Calculated properties

Calculations on Mg<sub>2</sub>LaNbO<sub>6</sub> [R3, rhombohedral] with r2SCAN+D3(BJ) yield a hole mass (harmonic mean over directions) of 1.690 m_e. Calculations on Mg<sub>6</sub>Te<sub>5</sub>S [Pm, monoclinic] with DFT-PBEsol yield a hole mass (harmonic mean over directions) of 0.498 m_e, a shear modulus (Hill average) of 11.97 GPa, a Young's modulus (Hill average) of 32.52 GPa, a highest zone-centre vibration of the computed cell of 324.4 cm⁻¹, an energy of mixing from MgS and MgTe in the R3m structure of 22.81 meV/atom and a Poisson's ratio (Hill average) of 0.358. Calculations on Zn<sub>2</sub>Sb<sub>2</sub>O<sub>7</sub> [C2/m, monoclinic] with r2SCAN+D3(BJ)-ATM yield a hole mass (harmonic mean over directions) of 2.655 m_e and a highest zone-centre vibration of the computed cell of 940.0 cm⁻¹. Calculations on ZnCd<sub>4</sub>SSe<sub>4</sub> [Imm2, orthorhombic] with DFT (r2SCAN) yield a hole mass (harmonic mean over directions) of 0.275 m_e. Calculations on CuCd<sub>2</sub>As<sub>2</sub>O<sub>8</sub> [P-1, triclinic] with r2SCAN+rVV10 (remark: doubtful) yield a hole mass (harmonic mean over directions) of 2.853 m_e. Calculations on LiTaOsGe [F-43m] with DFT-PBEsol yield a hole mass (harmonic mean over directions) of 0.477 m_e, a shear modulus (Hill average) of 89.93 GPa, a Young's modulus (Hill average) of 235.2 GPa, an elastic constant C11 of 271.3 GPa and an elastic constant C12 of 170.0 GPa. With SCAN+rVV10, we obtain for SrGe<sub>2</sub>BrCl<sub>5</sub> [Cm, monoclinic] a hole mass (harmonic mean over directions) of 1.461 m_e. With DFT (LDA), we obtain for LaK₂RbBr₆ [R3] (remark: doubtful) a hole mass (harmonic mean over directions) of 1.286 m_e. With DFT-PBEsol, we obtain for LiBSe2 [I-42d] a hole mass (harmonic mean over directions) of 0.363 m_e, a shear modulus (Hill average) of 28.09 GPa, a Young's modulus (Hill average) of 72.51 GPa, an elastic constant C11 of 106.2 GPa and an elastic constant C12 of 27.00 GPa. With r2SCAN-L, we obtain for CsKLi<sub>2</sub>Te<sub>2</sub> [P-3m1, trigonal] (remark: doubtful: the cell isn't fully relaxed) a hole mass (harmonic mean over directions) of 0.965 m_e. Calculations on TlClBr<sub>2</sub> [P1, triclinic] with SOGGA11 (remark: doubtful) yield a hole mass (harmonic mean over directions) of 2.301 m_e. With DFT-PBEsol, we obtain for Al4BAs5 [R3m] a hole mass (harmonic mean over directions) of 0.175 m_e. With DFT (r2SCAN), we obtain for zirconium germanate [Pmn2<sub>1</sub>, orthorhombic] a hole mass (harmonic mean over directions) of 1.815 m_e. With DFT-PBEsol, we obtain for Pt4I3Br5 [P1] (remark: doubtful) a hole mass (harmonic mean over directions) of 0.646 m_e. With WC, we obtain for MgLaAgP<sub>2</sub> [P3m1, trigonal] a hole mass (harmonic mean over directions) of 0.357 m_e. With DFT (r2SCAN), we obtain for CsVOBr3Cl [P1] (remark: doubtful) a hole mass (harmonic mean over directions) of 2.821 m_e. With r2SCAN+SOC, we obtain for Zr<sub>3</sub>S<sub>5</sub>Te [P31m, trigonal] a hole mass (harmonic mean over directions) of 0.579 m_e. Calculations on AgAl<sub>3</sub>As<sub>2</sub>Te<sub>2</sub> [P-4m2, tetragonal] with DFT (r2SCAN) yield a hole mass (harmonic mean over directions) of 0.657 m_e. With DFT-PBEsol, we obtain for NaIn<sub>2</sub>GaI<sub>4</sub> [P2/m, monoclinic] (remark: doubtful) a hole mass (harmonic mean over directions) of 0.206 m_e. Calculations on BAl<sub>2</sub>P<sub>2</sub>Sb [P3m1, trigonal] with DFT-PBEsol yield a hole mass (harmonic mean over directions) of 0.271 m_e, a shear modulus (Hill average) of 53.12 GPa, a Young's modulus (Hill average) of 133.0 GPa, an elastic constant C11 of 169.1 GPa and an elastic constant C12 of 50.10 GPa. With TASK, we obtain for BaSn2I6 [R-3m] a hole mass (harmonic mean over directions) of 1.565 m_e. With TASK, we obtain for GaAl<sub>2</sub>P<sub>2</sub>Sb [I-4m2, tetragonal] (remark: doubtful) a hole mass (harmonic mean over directions) of 0.275 m_e. Calculations on LiGaSTe [I212121] with DFT-PBEsol yield a hole mass (harmonic mean over directions) of 0.394 m_e, a shear modulus (Hill average) of 17.87 GPa, a Young's modulus (Hill average) of 46.08 GPa, a Poisson's ratio (Hill average) of 0.289 and a longitudinal speed of sound in a polycrystal of 3.832 km/s. Calculations on Pb<sub>3</sub>Sn<sub>2</sub>SeTe<sub>4</sub> [I4mm, tetragonal] with DFT (r2SCAN) yield a hole mass (harmonic mean over directions) of 0.160 m_e.